First-principles data

* HfTiPd4Al2 in P-6m2: PET-OMat-S (machine-learned potential) (remark: without LO-TO splitting) highest optical phonon frequency at Γ 320 cm-1
* LiCu3 in Pm-3m, +3.6% shear strain between [110] and [001]: DFT-r2SCAN (remark: without LO-TO splitting) highest optical phonon frequency at Γ 445 cm-1